Simulation summary

The (101) surface of tetragonal SrRh2Sn2 (No. 139) (d_slab = 8.2 Å) was studied in LDA, where its DOS within ~0.2 eV of EF equals 0.496 states/eV per atom.
Within PET-OMat-S (machine-learned potential), Ag5Al3 (C2/m) is found to have a formation energy per atom of -0.07 eV atom⁻¹.
Within TM, a F-for-O substitution in hexagonal BaAuO2 (No. 194) (1 in every 16 substituted) is found to have a DOS within ~0.4 eV of EF of 1.045 states/eV per atom.
A neutral Te monovacancy (4-fold site) in orthorhombic Sc3Te4 (No. 55) (28 atoms/cell) was studied in r²SCAN, where its DOS within ~0.4 eV of EF equals 0.499 states/eV per atom.
trigonal FeIr2 (No. 164) was studied in MGGAC, where its DOS within ~0.2 eV of EF equals 0.875 states/eV per atom, its mean magnitude of the group velocity on the Fermi surface equals 4.628 10⁵ m/s, its spin polarisation in the vicinity of the Fermi level equals -16.12 % and its highest spin magnetic moment among all atomic sites equals 3.109 μ_B.
Neutral Hf on the Y site in tetragonal Y2HfIr3 (No. 123) (24 atoms/cell) was studied in r2SCAN+SOC, where its DOS within ~0.4 eV of EF equals 0.515 states/eV per atom.
cubic BeHg3Te4 (No. 215) was studied in r²SCAN, where its compression modulus equals 44 GPa.
An In-for-Ga substitution in tetragonal CuGa2AsS2 (No. 119) (1 in every 10 substituted) was studied in GAM, where its median optical transition energy equals 4.515 eV.
The (10-10) surface of hexagonal RhAl2 (No. 189) (d_slab = 6.1 Å) was studied in MVS, where its DOS within ~0.2 eV of EF equals 0.433 states/eV per atom.
Within HSE06, the (110) surface of Ir2PtNiAl4 (P4mm) (6.2 Å film) is found to have a theoretical Eg of 0.00 eV.
The (100) surface of monoclinic SrGeV2O8 (No. 12) (d_slab = 8.4 Å) was studied in SCAN+rVV10, where its VBM depth below vacuum equals 6.75 eV.
Within PBEsol, the (001) surface of orthorhombic Zr2TiRh3 (No. 71) (d_slab = 14.6 Å) is found to have a specific surface energy of 1.69 J/m².